Computed values

According to HSE12, a (110) slab of Nb$_{4}$Mo$_{3}$Cr (P4/mmm, #123) (11.2 Å thick) has a computed E$_{gap}$ of 0.00 eV.
At the r2SCAN meta-GGA level, a (001) slab of Ti$_{8}$C$_{2}$N (C2/m, #12) (13.4 Å thick) shows a computed E$_{gap}$ of 0.00 eV.
At the HSE06 hybrid DFT level, a (11-20) slab of LaNiCuGa (R3m, #160) (4.2 Å thick) shows a computed E$_{gap}$ of 0.00 eV.
At the HISS level, a film with its surfaces parallel to the (11-20) planes of ordered Mg$_{0.25}$Zn$_{0.75}$Te (ca. 11 Å thick, outermost tellurium exchanged for oxygen) shows a computed E$_{gap}$ of 3.04 eV.
At the GW (G₀W₀@HSE06) level, CdSiPAs (I2$_{1}$2$_{1}$2$_{1}$, #24) shows a computed E$_{gap}$ of 1.92 eV.
At the vdW-DF-cx level, a film with its surfaces parallel to the (110) planes of WRh$_{8}$ (≈11-Å-thick layer, film plane {100} in the underlying cubic frame, outermost Rh exchanged for Pt) shows a computed E$_{gap}$ of 0.00 eV.
According to HSEsol, Zr$_{4}$CuSe$_{4}$S$_{4}$ (F-43m, #216) has a computed E$_{gap}$ of 0.00 eV.
At the HISS level, a (11-20) slab of CoCu$_{6}$Al (R-3m, #166) (6.0 Å thick) shows a computed E$_{gap}$ of 0.00 eV.
According to HSE06 hybrid DFT, the (101) surface of Mg2Pd (I4/mcm) (10.5 Å film) has a computed E$_{gap}$ of 0.00 eV.
According to HISS+SOC, a (110) slab of Fr$_{2}$NiCl$_{6}$ (Fm-3m, #225) (7.3 Å thick) has a computed E$_{gap}$ of 2.71 eV.
At the HSE06 hybrid DFT level, a (11-20) slab of ordered Mg$_{0.4}$Cd$_{0.6}$S$_{0.8}$Se$_{0.2}$ (R3m, #160) (8.2 Å thick) shows a computed E$_{gap}$ of 2.97 eV.
According to HSE12, La$_{2}$SiBr$_{2}$ (C2/m, #12) has a computed E$_{gap}$ of 0.75 eV.
At the HSE12s level, a (10-10) slab of Sc$_{3}$Ru$_{3}$BP$_{2}$ (P-62m, #189) (11.3 Å thick) shows a computed E$_{gap}$ of 0.00 eV.
At the HSE06 hybrid DFT level, a (100) slab of Mg$_{4}$PtCu (I422, #97) (9.6 Å thick) shows a computed E$_{gap}$ of 0.00 eV.
At the HSE06 hybrid DFT level, a (101) slab of americium oxychloride (P4/nmm, #129) (13.6 Å thick) (remark: doubtful) shows a computed E$_{gap}$ of 1.87 eV.
At the HSE06 hybrid DFT level, Mg$_{2}$Pd$_{3}$As$_{2}$ (C2/m, #12) shows a computed E$_{gap}$ of 0.00 eV.
According to DFT-LDA, KHfTe2 (R3m) has a computed E$_{gap}$ of 0.00 eV.
At the DFT (PBEsol) level, Cu$_{2}$CdGeS$_{2}$Te$_{2}$ (P1, #1) (remark: doubtful: the gap is so narrow that the bands may be crossed or inverted) shows a computed E$_{gap}$ of 0.11 eV.
According to HSE06 hybrid DFT, a (0001) slab of SnSb$_{3}$ (R-3m, #166) (11.0 Å thick) has a computed E$_{gap}$ of 0.00 eV.
At the DFT-LDA level, BeZn$_{3}$Te$_{4}$ (P-43m, #215) shows a computed E$_{gap}$ of 1.83 eV.
According to HSE06 hybrid DFT, Ru4Pt2CoNiAl8 (I4/mmm) (remark: doubtful) has a computed E$_{gap}$ of 0.00 eV.
At the DFT-LDA level, a sheet of BiSF (P3m1) (1 layer) shows a computed E$_{gap}$ of 1.99 eV.
According to HSE06 hybrid DFT, the (101) surface of AcZnAsO (P4/nmm) (7.6 Å film) has a computed E$_{gap}$ of 1.69 eV.
According to evGW0@r2SCAN, a (0001) slab of lithium arsenide (P6$_{3}$/mmc, #194) (11.7 Å thick) has a computed E$_{gap}$ of 2.37 eV.